Calculated properties

With r2SCAN+rVV10, we obtain for the point defect Au_Co in NiCoTaSi₃ (R3m, No. 160) (1 in 4) a ΔE_sub of 2.58 eV. With HSE06, we obtain for the point defect Pb_Si in V₂LaSi₂C (P4/mmm, No. 123) (1 in 8) a ΔE_sub of 1.91 eV. Calculations on Bi substituting for Sb in Ca2Au2PSb (P3m1) (1 in 9) with r2SCAN+SOC yield a ΔE_sub of 0.87 eV. With SevenNet-l3i5 (machine-learned potential), we obtain for the point defect Bi_Ge (site 4 of 5) in Ge₅Si₃C₆ (Cm, No. 8) (1 in 15) a ΔE_sub of 1.80 eV. With MACE-MPA-0 (machine-learned potential), we obtain for Hf substituting for Sc (site 2 of 3) in Y2Sc3AlN6 (C2) (1 in 9) a ΔE_sub of -0.63 eV. With rVV10, we obtain for the point defect Se_Ta in 1T-TaS₂ (1 in 9) a ΔE_sub of 4.03 eV. Calculations on a vanadium dopant on a Nb site (site 2 of 2) in SnNb₃S₆ (P6₃22, No. 182) (1 in 12) with HSE06 yield a ΔE_sub of 0.89 eV. With HSE06, we obtain for the point defect Mn_Cd (site 1 of 5) in HgCd₅S₃Se₃ (P3m1, No. 156) (1 in 15) (remark: doubtful: it includes the strain energy of another functional's geometry) a ΔE_sub of -0.66 eV. Calculations on the point defect Mg_Ag in Cu₆AgIr (P4/mmm, No. 123) (1 in 4) with r2SCAN yield a ΔE_sub of -0.50 eV. With HSE06, we obtain for Cd substituting for In in D019 Ti3In (P63/mmc) (1 in 6) a ΔE_sub of 1.05 eV. With r2SCAN, we obtain for the point defect Cs_K (site 2 of 2) in NaK₂SbCl₆ (R3, No. 146) (1 in 8) a ΔE_sub of -0.22 eV. With PBEsol, we obtain for Cu substituting for Ag (5-fold site) in BaAg3Sn (I4mm) (1 in 15) a ΔE_sub of 0.24 eV. Calculations on the point defect Pb_In in InPd₆Sb (P6̄m2, No. 187) (1 in 6) with PET-OMAD-S (machine-learned potential) yield a ΔE_sub of 0.91 eV. With r2SCAN, we obtain for the point defect Au_Si in sinoite (Si₂N₂O) (1 in 16) a ΔE_sub of 10.54 eV. Calculations on Bi substituting for Te in MgTe (Imm2) (under +0.5% of biaxial strain in the (110) plane, 1 in 16) with PBEsol yield a ΔE_sub of 2.67 eV. Calculations on the point defect Pb_Sn in SnSb₂Te₄ (R3̄m, No. 166) (1 in 4) with LDA yield a ΔE_sub of -0.09 eV.